Simulation summary

[r2SCAN meta-GGA] Si (Fd-3m), interstitial B at the 30° Shockley partial, Burgers vector 1/6⟨112⟩, line along ⟨110⟩, glide plane (111), core structure: glide set, with its core atoms paired along the line, one defect per 15.4 Å of line: nearest-neighbor distance of B at the dislocation core, charge state 0 = 2 Å, Löwdin Q(B), core site, charge state 0 = -0.57 e, Hirshfeld moment on the B atom at the dislocation core (q = 0) = 0.27 μB, lowest-energy site to core center distance (q = 0) = 1.1 Å, percentage excess in Voronoi volume, in the pristine core, at its preferred site in charge state 0 = 1.3 %